Calculated properties

Q: What does transition-state theory on optB88-vdW//r2SCAN+rVV10 give for the reaction Mo(PhEt)(PhEt·H)* + H2 → Mo(PhEt·H)(H2)* + PhEt (with the co-reactant's H-H bond parted) on methylated amorphous SiO2 (a model of SiOCH), with 2.8 Si-CH3 and 1.4 OH per nm², carrying the product of O-H* + Mo(PhEt)2 → O-Mo(PhEt)(PhEt·H)* (1.45 nm² supercell, gas pressure 10 Pa) (remark: not checked against measurements; a lower path may exist; an approximate top, which may be no true saddle; its electronic state is in doubt; one patch of a glass that a learned potential made; the precursor's own reaction is doubtful; the slab may have a lower form; with estimated vibrations)?
A: The log10 of the rate constant of the reaction from the adsorbed state in s⁻¹ (250 °C) is -1.0.

Task: estimate the transition-state theory on rev-vdW-DF2//r2SCAN+rVV10 result for the reaction O-[C3H9Si]* + LaCp3 → O-La(C5H5)2* + [C3H9Si]C5H5 (LaCp3 = tris(cyclopentadienyl)lanthanum) at a full inhibitor layer of (dimethylamino)trimethylsilane (bound by SiMe3(NMe2) + H* → SiC3H9* + C2H7N; 2.5 per nm²) on amorphous HfO2 with 6.7 OH per nm² (1.19 nm² cell, gas at 10 Pa) (remark: not checked against measurements; one patch of a glass that a learned potential made; with estimated vibrations).
Answer: log10 of the rate constant of the reaction from the adsorbed state in s⁻¹ (250 °C) -17.5